Nd3B2N4 (Immm): calculated and measured properties

Density: calculated: PBEsol 7.18 g/cm³; r2SCAN 7.01 g/cm³; PBE 6.95 g/cm³ | measured: 7.15 g/cm³ (orthorhombic, single crystal, calculated from X-ray cell); 7.13 g/cm³ (orthorhombic, calculated from X-ray cell)